| Formula | Space group | Case | Theory | Remark | Result |
|---|---|---|---|---|---|
| w-ZnS:Mg with Mg at 8.33% of cation sites | - | zero external stress, random alloy modelled by one Zn44Mg4S48 SQS | r2SCAN+rVV10 | - | ρ 3.979 g/cm3; effective frequency of polar phonons polarised perpendicular to c 286 cm^-1; effective polar optical phonon frequency parallel to the c axis 282 cm^-1 |
| polar o-Hf0.5Zr0.5O2 with 6.25% of the cations replaced by Ba and 3.12% of the O sites left vacant as compensation | - | zero external stress, random alloy modelled by one Hf15Zr15Ba2O62 SQS | r2SCAN+rVV10 | - | ρ 8.072 g/cm3; effective polar phonon frequency 295 cm^-1 |
| iridium | Fm-3m, #225 | oxygen atoms inserted at random interstitial positions, defect-to-lattice-site ratio 2.9:100 | PBEsol | - | mass density 22.2 g/cm3; volumetric strain with respect to the ideal crystal with an equal number of sites (error bar of at least 0.5 percentage points) 2.2 % |
| wurtzite-structure GaN containing 8.33 at.% beryllium and 8.33 at.% titanium relative to total cations | - | zero external stress, random alloy modelled by one Ga40Be4Ti4N48 SQS | r2SCAN+rVV10 | - | ρ 5.756 g/cm3; effective frequency of polar phonons polarised perpendicular to c 553 cm^-1; effective polar optical phonon frequency parallel to the c axis 515 cm^-1 |
| wurtzite-structure AlN containing 4.17 at.% calcium and 4.17 at.% silicon relative to total cations | - | zero external stress, random alloy modelled by one Al44Ca2Si2N48 SQS | r2SCAN+rVV10 | - | ρ 3.271 g/cm3; effective frequency of polar phonons polarised perpendicular to c 662 cm^-1; effective polar optical phonon frequency parallel to the c axis 604 cm^-1 |
| Al2 Lu1 | Fd-3m, #227 | chemical (antisite) disorder, LRO parameter 0.01, ordered = 1, random = 0 | PBEsol | the lattice partly rebuilt itself on relaxing; a cell changed shape, which a film might not allow | mass density 6.24 g/cm3; volumetric strain with respect to the ideal crystal with an equal number of sites (error bar of at least 0.5 percentage points) 7.1 % |
| monoclinic P21/c Hf0.5Zr0.5O2 co-doped with La (3.12%) and Ta (3.12%) on the cation sublattice | - | zero external stress, random alloy modelled by one Hf15Zr15LaTaO64 SQS | r2SCAN+rVV10 | - | ρ 8.025 g/cm3; effective polar phonon frequency 340 cm^-1 |
| monoclinic P21/c HfO2 co-doped with Y (6.25%) and Ta (6.25%) on the cation sublattice | - | Hf28Y2Ta2O64 SQS supercell, one configuration, matched to the polar phase's (001) plane at -2% biaxial strain, own lowest-energy orientation | r2SCAN+rVV10 | - | ρ 10.178 g/cm3; effective polar phonon frequency 360 cm^-1 |
| HfO2 in the tetragonal P42/nmc structure with Co replacing 3.12% of the cations, charge-balanced by vacancies on 1.56% of the O sites | - | zero external stress, random alloy modelled by one Hf31CoO63 SQS | r2SCAN+rVV10 | - | ρ 10.389 g/cm3 |
| non-crystalline Sc2O3 | - | - | r2SCAN+rVV10 | a learned potential made the glass | ρ 3.88 g/cm3 |
| Ce-alloyed polar Pca2₁ HfO2 with Ce on 3.12% of cation sites | - | zero external stress, random alloy modelled by one Hf31CeO64 SQS | r2SCAN+rVV10 | - | ρ 10.421 g/cm3; effective polar phonon frequency 307 cm^-1 |
| monoclinic (P21/c) HfO2 with Si on 6.25% of the cation sites | - | clamped to the polar phase's (111) plane at -3% biaxial strain, in its own lowest orientation, one quasi-random Hf30Si2O64 cell | r2SCAN+rVV10 | the monoclinic phase is strongly distorted | ρ 9.974 g/cm3; effective polar phonon frequency 320 cm^-1 |
| polar o-HfO2 with 6.25% of the cations replaced by Gd and 1.56% of the O sites left vacant as compensation | - | (111) layer biaxially strained by 0%, one Hf30Gd2O63 quasirandom cell, no configurational averaging | r2SCAN+rVV10 | - | ρ 10.318 g/cm3; effective polar phonon frequency 302 cm^-1 |
| wurtzite-structure AlN containing 16.7 at.% magnesium and 16.7 at.% silicon relative to total cations | - | (0001) layer biaxially strained by -2%, one Al32Mg8Si8N48 quasirandom cell, no configurational averaging | r2SCAN+rVV10 | - | ρ 3.322 g/cm3; effective frequency of polar phonons polarised perpendicular to c 687 cm^-1; effective polar optical phonon frequency parallel to the c axis 633 cm^-1 |
| ZrO2 in the tetragonal P42/nmc structure with Co replacing 3.12% of the cations, charge-balanced by vacancies on 1.56% of the O sites | - | zero external stress, random alloy modelled by one Zr31CoO63 SQS | r2SCAN+rVV10 | - | ρ 6.040 g/cm3; effective polar phonon frequency 209 cm^-1 |
| solid Ti(C15H27NSi)(C4H6) (C15H27NSi has SMILES Cc1c(C)c(C)[c-]([Si](C)(C)[N-]C(C)(C)C)c1C, C4H6 has SMILES C=CC=C) | - | molecular crystal, space group P212121, 4 formula units per primitive cell, an ordered model of a disordered crystal | rev-vdW-DF2 | - | mass density 1.210 g/cm3; shortest cell axis length 10.317 Å; intermediate unit cell dimension 12.314 Å; largest lattice constant 15.189 Å |
| amorphous Ru2Si | - | melt-quenched | PBEsol | a learned potential made the glass | ρ 9.57 g/cm3; volume change from the Pnma crystal with as many atoms (uncertain by 0.5 points or more) 3.6 % |
| wurtzite ZnO with Mg on 50% of the cation sites | - | stress-free, one quasi-random Zn24Mg24O48 cell | r2SCAN+rVV10 | - | ρ 4.311 g/cm3; effective frequency of polar phonons polarised perpendicular to c 463 cm^-1; effective polar optical phonon frequency parallel to the c axis 419 cm^-1 |
| polar orthorhombic (Pca21) HfO2 with Y on 6.25% of the cation sites and compensating vacancies on 1.56% of the O sites | - | (001) film at +2% biaxial strain, one quasi-random Hf30Y2O63 cell | r2SCAN+rVV10 | - | ρ 9.855 g/cm3; effective polar phonon frequency 282 cm^-1 |
| monoclinic P21/c Hf0.5Zr0.5O2 co-doped with In (12.5%) and Nb (12.5%) on the cation sublattice | - | zero external stress, random alloy modelled by one Hf12Zr12In4Nb4O64 SQS | r2SCAN+rVV10 | - | ρ 7.664 g/cm3; effective polar phonon frequency 336 cm^-1 |
| HfO2 in the tetragonal P42/nmc structure with Er replacing 6.25% of the cations, charge-balanced by vacancies on 1.56% of the O sites | - | Hf30Er2O63 SQS supercell, one configuration, matched to the polar phase's (001) plane at 0% biaxial strain, own lowest-energy orientation | r2SCAN+rVV10 | the tetragonal cell is distorted, and is tetragonal only on average | ρ 10.378 g/cm3; effective polar phonon frequency 215 cm^-1 |
| bulk solid SiBr4 | - | molecular crystal, space group Pa-3, 8 formula units per primitive cell | rev-vdW-DF2 | - | mass density 3.497 g/cm3; lattice constant 10.972 Å; frequency of the lowest optical mode at the Γ point 24 cm^-1 |
| polar orthorhombic (Pca21) HfO2 with Bi on 6.25% of the cation sites and compensating vacancies on 1.56% of the O sites | - | stress-free, one quasi-random Hf30Bi2O63 cell | r2SCAN+rVV10 | - | ρ 10.460 g/cm3; effective polar phonon frequency 301 cm^-1 |
| solid Zn(C10H18NO)2 (C10H18NO has SMILES CCC(CC)N=C(C)C=C(C)[O-]) | - | 4 formula units per primitive cell of the P21/c molecular crystal | rev-vdW-DF2 | - | mass density 1.282 g/cm3; unique-axis lattice constant 12.491 Å |
| W | Im-3m | randomly placed interstitial H atoms, 6.0 per 100 lattice sites | PBEsol | - | mass density 19.4 g/cm3; volumetric strain with respect to the ideal crystal with an equal number of sites (error bar of at least 0.5 percentage points) 1.1 % |
| wurtzite Al0.67Sc0.33N in which Ca replaces 6.25% of the cations and 2.08% of the N sites are left vacant for charge compensation | - | zero external stress, random alloy modelled by one Al29Sc16Ca3N47 SQS | r2SCAN+rVV10 | - | ρ 3.334 g/cm3; effective frequency of polar phonons polarised perpendicular to c 569 cm^-1; effective polar optical phonon frequency parallel to the c axis 457 cm^-1 |
| m-HfO2 (P21/c) | - | on a (001) polar-phase template at +1% epitaxial strain, each phase in its own minimum-energy orientation | r2SCAN+rVV10 | - | ρ 10.159 g/cm3; effective polar phonon frequency 337 cm^-1 |
| O-deficient, Ca-doped monoclinic Hf0.5Zr0.5O2 (P21/c), 3.12% of cation sites holding Ca and 1.56% of O sites empty for charge neutrality | - | Zr16Hf15CaO63 SQS supercell, one configuration, matched to the polar phase's (001) plane at +1% biaxial strain, own lowest-energy orientation | r2SCAN+rVV10 | - | ρ 7.692 g/cm3; effective polar phonon frequency 336 cm^-1 |
| P42/nmc Al:ZrO2 (12.5% Al on the cation sublattice, 3.12% compensating V_O on the O sublattice, dopants filling adjacent (010) cation planes in sequence, indexed in the polar-phase cell) | - | Zr28Al4O62 supercell, zero stress | r2SCAN+rVV10 | - | ρ 5.782 g/cm3; effective polar phonon frequency 244 cm^-1 |
| tetragonal (P42/nmc) HfO2 with Al on 6.25% of the cation sites and compensating vacancies on 1.56% of the O sites | - | clamped to the polar phase's (001) plane at -2% biaxial strain, in its own lowest orientation, one quasi-random Hf30Al2O63 cell | r2SCAN+rVV10 | the tetragonal cell is distorted, and is tetragonal only on average | ρ 10.229 g/cm3; effective polar phonon frequency 272 cm^-1 |
| polar orthorhombic (Pca21) Hf0.5Zr0.5O2 with Al on 12.5% of the cation sites and compensating vacancies on 3.12% of the O sites | - | stress-free, one quasi-random Hf14Zr14Al4O62 cell | r2SCAN+rVV10 | the polar phase is strongly distorted; a more distorted form of the stress-free polar phase is lower | ρ 7.698 g/cm3; effective polar phonon frequency 252 cm^-1 |
| polar orthorhombic (Pca21) Hf0.5Zr0.5O2 with Ce on 6.25% of the cation sites | - | (111) film at +3% biaxial strain, one quasi-random Hf15Zr15Ce2O64 cell | r2SCAN+rVV10 | - | ρ 7.890 g/cm3; effective polar phonon frequency 262 cm^-1 |